Formula, System, Functional, Remark, Energetically favored charge state across the whole bandgap of monolayer (ML) WSe2 [e]
O vacancy near the interface of amorphous HfO2 on monolayer WSe2, "d = 3.5 Å from interface 2 into a-HfO2, local coordination 4 × Hf", HSE06+D3(BJ), one site in one model; shallow levels aren't counted; a lower structure may be missing, 2